| formula | space group | system | method | remark | result |
|---|---|---|---|---|---|
| InGaZnO₄ (amorphous) | - | O atom (bonded to 1 In, 1 Ga and 2 Zn; 2.75 Å from the defect) at interstitial H (charge +1; as a hydroxyl; nearest metals Ga at 2.5 Å, Zn at 2.5 Å, Zn at 2.7 Å, Ga at 2.8 Å and Ga at 3.0 Å) | DFT (r2SCAN) | such values missed their lab check; a learned potential made the glass; includes a lasting rearrangement of the glass | NQCC C_Q for ¹⁷O -2.55 MHz; electric field gradient asymmetry parameter 0.80 |
| tetragonal PbTiO3 | P4mm | interstitial Al | hybrid DFT (HSE06) | this charge state isn't settled | shortest Al–O separation, defect charge +3 1.79 Å; shortest Al–O separation, defect charge +2 1.79 Å |
| gaseous AlMeBr | - | name: bromo(methyl)aluminium | ωB97M-V//ωB97X-D3(BJ) | - | Al 3s contribution to the orbital occupied by the extra electron at the optimized anion geometry 40 %; Al 3p contribution to the orbital occupied by the extra electron at the optimized anion geometry 27 %; C 2p contribution to the orbital occupied by the extra electron at the optimized anion geometry 12 %; Br 4p contribution to the orbital occupied by the extra electron at the optimized anion geometry 8 %; weight of the relaxed anion's excess-electron orbital outside the span of the occupied free-atom shells 7 %; RMS radius of the excess-electron orbital in the relaxed anion 2.1 Å |
| CH₃NHCH adsorbate on CoSi₂(111), Si-terminated | - | - | r²SCAN+rVV10//rev-vdW-DF2 | the same calculation in rev-vdW-DF2 missed its lab check | formation energy w.r.t. CH₄(g) + NH₃(g) + H₂(g) 2.01 eV |